plumboselite (O<sub>5</sub>Pb<sub>3</sub>Se)
functional: r2SCAN+rVV10
D<sub>calc</sub>: 8.08 g/cm3
E<sub>hull</sub> (compound itself excluded from the hull): -19 meV per atom
cohesive energy per atom: 4.15 eV per atom
lab value: density 7.98 g/cm³ (orthorhombic, single crystal, calculated from X-ray cell)

ordered W<sub>0.5</sub>Mo<sub>0.5</sub>Te<sub>2</sub> (space group No. 51)
functional: r2SCAN+rVV10
D<sub>calc</sub>: 8.51 g/cm3
E<sub>hull</sub> (compound itself excluded from the hull): 14 meV per atom
cohesive energy per atom: 4.27 eV per atom

F<sub>6</sub>KRuTl (space group No. 119)
functional: r²SCAN
D<sub>calc</sub>: 5.07 g/cm3
E<sub>hull</sub> (compound itself excluded from the hull): 23 meV per atom
cohesive energy per atom: 3.92 eV per atom

Ni5Zr3Te6 (space group Cm)
functional: r2SCAN+rVV10
D<sub>calc</sub>: 7.02 g/cm3
cohesive energy per atom: 4.74 eV per atom
density of states at the Fermi level: 0.232 per eV per atom

F<sub>6</sub>HgPb (space group No. 174)
functional: r²SCAN
D<sub>calc</sub>: 8.05 g/cm3
cohesive energy per atom: 2.94 eV per atom

Rb3Ta3O6(BO3)2 (space group P-62m)
functional: PBE
D<sub>calc</sub>: 6.13 g/cm3
cohesive energy per atom: 6.44 eV per atom

AsCl<sub>3</sub> (butter of arsenic) (space group No. 19)
functional: r2SCAN+D4
D<sub>calc</sub>: 2.65 g/cm3
E<sub>hull</sub> (compound itself excluded from the hull): -167 meV per atom

B<sub>2</sub>Na<sub>3</sub>O<sub>12</sub>V<sub>3</sub> (space group No. 9)
functional: r²SCAN
D<sub>calc</sub>: 3.28 g/cm3
E<sub>hull</sub> (compound itself excluded from the hull): 69 meV per atom
cohesive energy per atom: 5.64 eV per atom

Bi<sub>2</sub>Ca<sub>2</sub>OSr<sub>2</sub> (space group No. 139)
functional: r²SCAN
D<sub>calc</sub>: 5.69 g/cm3
E<sub>hull</sub> (compound itself excluded from the hull): -54 meV per atom
cohesive energy per atom: 3.94 eV per atom

HfIr<sub>2</sub>Si (space group No. 225)
functional: r²SCAN
D<sub>calc</sub>: 15.80 g/cm3
cohesive energy per atom: 6.87 eV per atom

Si<sub>2</sub>Ta<sub>3</sub> (space group No. 127), ISPIN = 1
functional: PBE
D<sub>calc</sub>: 12.54 g/cm3
cohesive energy per atom: 7.26 eV per atom
density of states at the Fermi level: 0.64 per eV per atom

SnNb<sub>2</sub>O<sub>6</sub> (tin niobate) (space group No. 15)
functional: r²SCAN
D<sub>calc</sub>: 5.67 g/cm3
E<sub>hull</sub> (compound itself excluded from the hull): -29 meV per atom
cohesive energy per atom: 6.27 eV per atom

TiOF<sub>2</sub> (titanyl fluoride) (space group No. 99)
functional: r2SCAN+rVV10
D<sub>calc</sub>: 2.99 g/cm3
E<sub>hull</sub> (compound itself excluded from the hull): 89 meV per atom
cohesive energy per atom: 5.88 eV per atom
lab value: TiOF2 (cubic, Pm-3m): density 3.09 g/cm³ (X-ray diffraction)

GeMnTe<sub>3</sub> (space group No. 148)
functional: r2SCAN+rVV10
D<sub>calc</sub>: 5.97 g/cm3
E<sub>hull</sub> (compound itself excluded from the hull): 7 meV per atom
cohesive energy per atom: 3.27 eV per atom
density of states at the Fermi level: 0.36 per eV per atom

Cd(OH)<sub>2</sub> (cadmium dihydroxide) (space group No. 33)
functional: r2SCAN+D4
D<sub>calc</sub>: 4.89 g/cm3
E<sub>hull</sub> (compound itself excluded from the hull): 25 meV per atom
lab value: Cd(OH)2 (P-3m1): density 4.79 g/cm³ (given as specific gravity)

BaPtSi (space group No. 198)
functional: PBE
D<sub>calc</sub>: 7.94 g/cm3
cohesive energy per atom: 4.96 eV per atom
density of states at the Fermi level: 0.23 per eV per atom

N<sub>3</sub>TaU (space group No. 62)
functional: r²SCAN
D<sub>calc</sub>: 12.49 g/cm3
cohesive energy per atom: 6.91 eV per atom
density of states at the Fermi level: 0.06 per eV per atom

IS<sub>4</sub>Sb<sub>3</sub> (space group No. 11), ISPIN = 1
functional: r2SCAN+rVV10
D<sub>calc</sub>: 4.72 g/cm3
cohesive energy per atom: 3.09 eV per atom

BeCTh (space group No. 63)
functional: rev-vdW-DF2
D<sub>calc</sub>: 8.51 g/cm3
E<sub>hull</sub> (compound itself excluded from the hull): 31 meV per atom
density of states at the Fermi level: 0.40 per eV per atom

BiCdTe<sub>3</sub>Tl (space group No. 63)
functional: r2SCAN+rVV10
D<sub>calc</sub>: 7.63 g/cm3
E<sub>hull</sub> (compound itself excluded from the hull): 35 meV per atom
cohesive energy per atom: 2.66 eV per atom

VI2 (space group Fd-3m)
functional: r2SCAN+rVV10
D<sub>calc</sub>: 5.29 g/cm3
E<sub>hull</sub> (compound itself excluded from the hull): -162 meV per atom
cohesive energy per atom: 3.46 eV per atom
lab value: VI2 (P-3m1): density 5.26 g/cm³, cohesive energy 3.4 eV per atom (heats of formation)

Fe<sub>2</sub>HgPdSc<sub>4</sub> (space group No. 166)
functional: r²SCAN
D<sub>calc</sub>: 6.93 g/cm3
E<sub>hull</sub> (compound itself excluded from the hull): 189 meV per atom
cohesive energy per atom: 4.01 eV per atom
density of states at the Fermi level: 0.71 per eV per atom

FeHMn<sub>3</sub>O<sub>8</sub> (space group No. 8)
functional: r²SCAN
D<sub>calc</sub>: 5.05 g/cm3
cohesive energy per atom: 4.82 eV per atom

SiC (carborundum) (space group No. 39)
functional: PBE
D<sub>calc</sub>: 2.97 g/cm3
E<sub>hull</sub> (compound itself excluded from the hull): 165 meV per atom
cohesive energy per atom: 6.25 eV per atom
lab value: SiC (phase not stated): cohesive energy 1230 kJ/mol (298 K, enthalpy of atomization at 25 C); SiC (α (6H), P63mc): density 3.2 g/cm³

BiSe<sub>6</sub>Y<sub>3</sub> (space group No. 11)
functional: r2SCAN+rVV10
D<sub>calc</sub>: 6.26 g/cm3
E<sub>hull</sub> (compound itself excluded from the hull): 21 meV per atom
cohesive energy per atom: 4.91 eV per atom

villiaumite (sodium fluoride)
functional: LDA
D<sub>calc</sub>: 3.06 g/cm3
lab value: density 2.802 g/cm³ (NaCl structure)

NaBiTe2 (space group R-3m)
functional: r2SCAN+rVV10
D<sub>calc</sub>: 6.26 g/cm3
E<sub>hull</sub> (compound itself excluded from the hull): -63 meV per atom
cohesive energy per atom: 2.80 eV per atom

Al<sub>4</sub>CaNa (space group No. 216)
functional: PBE
D<sub>calc</sub>: 2.24 g/cm3
E<sub>hull</sub> (compound itself excluded from the hull): 32 meV per atom
cohesive energy per atom: 2.92 eV per atom
density of states at the Fermi level: 0.63 per eV per atom

kesterite Ag2ZnGeS4 (space group I-4)
functional: r²SCAN
D<sub>calc</sub>: 4.66 g/cm3
E<sub>hull</sub> (compound itself excluded from the hull): -19 meV per atom
cohesive energy per atom: 3.35 eV per atom
lab value: Ag2ZnGeS4 (tetragonal): density 4.6799 g/cm³ (calculated from X-ray cell)

Cr<sub>3</sub>Te<sub>6</sub>Ti (space group No. 163)
functional: r²SCAN
D<sub>calc</sub>: 6.19 g/cm3
E<sub>hull</sub> (compound itself excluded from the hull): 3 meV per atom
cohesive energy per atom: 3.44 eV per atom
density of states at the Fermi level: 0.44 per eV per atom

FeF<sub>3</sub> (ferric fluoride) (space group No. 146)
functional: r2SCAN+U
D<sub>calc</sub>: 3.81 g/cm3
lab value: FeF3 (hexagonal): density 3.52 g/cm³

LiMo<sub>4</sub>O<sub>8</sub> (space group No. 6)
functional: r2SCAN+U
D<sub>calc</sub>: 5.44 g/cm3
E<sub>hull</sub> (compound itself excluded from the hull): 63 meV per atom
density of states at the Fermi level: 0.17 per eV per atom